Calculated properties

formula  method  remark  lg(k_des/s⁻¹) at T = 200 °C  lg(k_des/s⁻¹) at T = 300 °C  lg(k_des/s⁻¹) at T = 400 °C
Ni(111) with adsorbed C₂H₂  detailed balance with unit sticking on RPBE//rev-vdW-DF2  the same calculation in rev-vdW-DF2 missed its lab check on binding energies  -3.9  -0.3  2.2
CH₃C(O)CHCCH₂ adsorbed on IrAl(110) exposing both Al and Ir atoms  detailed balance with unit sticking on r²SCAN+rVV10//rev-vdW-DF2  the same calculation in rev-vdW-DF2 missed its lab check on binding energies  -11.7  -6.3  -2.5
SiF₂ adsorbed on Si-terminated IrSi(011) (axes b < a < c)  detailed balance with unit sticking on r²SCAN+rVV10//rev-vdW-DF2  the same calculation in rev-vdW-DF2 missed its lab check on binding energies  -18.4  -12.3  -8.0
cyclo-C(CH₂CH₃)CH₂CH₂CH₂CH₂CH adsorbed on Ru(101̄1)  detailed balance with unit sticking on rev-vdW-DF2  this method missed its lab check on binding energies  0.3  3.4  5.5
HCl adspecies on the Si termination of tetragonal MoSi₂(112)  detailed balance with unit sticking on rev-vdW-DF2  this method missed its lab check on binding energies  11.5  11.9  12.1
SiH₄* on the Ni-terminated δ-Ni₂Si(100) surface (axes b < a < c)  detailed balance with unit sticking on r²SCAN+rVV10//rev-vdW-DF2  the same calculation in rev-vdW-DF2 missed its lab check on binding energies  -5.3  -1.7  0.8
Al(C2H5)2F adsorbed on Al/Ni-terminated NiAl(110)  detailed balance with unit sticking on rev-vdW-DF2  this method missed its lab check on binding energies  2.8  5.4  7.2
CO₂ adsorbed on TiN(100) exposing both N and Ti atoms  detailed balance with unit sticking on r²SCAN+rVV10//rev-vdW-DF2  the same calculation in rev-vdW-DF2 missed its lab check on binding energies  5.0  7.1  8.5
CH4 adsorbed on Al/Sc-terminated Al3Sc(111)  detailed balance with unit sticking on r²SCAN+rVV10//rev-vdW-DF2  the same calculation in rev-vdW-DF2 missed its lab check on binding energies  11.3  11.5  11.6
Rh(111) with adsorbed CF₄  detailed balance with unit sticking on optB88-vdW//rev-vdW-DF2  the same calculation in rev-vdW-DF2 missed its lab check on binding energies  12.6  12.8  13.0
adsorbed SiBr₃Cl on Si-terminated NbSi₂(101̄2)  detailed balance with unit sticking on r²SCAN+rVV10//rev-vdW-DF2  the same calculation in rev-vdW-DF2 missed its lab check on binding energies  12.2  13.0  13.5
Cu(111) with adsorbed C₂H₂  detailed balance with unit sticking on rev-vdW-DF2  this method missed its lab check on binding energies  1.5  4.2  6.0